First-principles data

Compound  Symmetry  System  Method  Remark  Ionization energy [eV]
Al6Te5Se  -  free-standing 2D crystal  PBEsol  doubtful  5.0
Ag2S3  Fdd2  (100) surface, 9.0 Å film  HSE06  -  6.1
SnSiGe2(010) surface  No. 26  H-terminated 21.3 Å slab  r2SCAN  -  4.2
Bi2Te2Se  P21/m  (100) surface, 12.3 Å film  HSE06  -  5.4
lithium silver ruthenium oxide (LiAg3Ru2O6)  No. 12  (010) slab, 4.4 Å thin film  HSE06  -  5.8
BaRhO6I(11-20) surface  No. 149  7.9 Å thin film  r2SCAN  -  5.6
hexagonal K3Bi(0001) surface  No. 194  10.9 Å thin film  HSE06  -  2.6
CsRbHOCl  Cm  (010) surface, 12.9 Å film  r2SCAN  -  3.8
Cu2O3  Fdd2  (110) surface, 14.9 Å film  mBEEF  -  7.5
Sn3Se3S  -  neutral Sn-on-Se antisite defect (SnSe) (2-fold site) in a sheet, cell size N_atoms = 28  N12-SX  doubtful  4.5
MoGaO3  C2/c  (110) surface, 13.4 Å film  r2SCAN  not the ground state  4.5
CrAsTe(001) surface  No. 198  9.4 Å thin film  HISS  -  5.5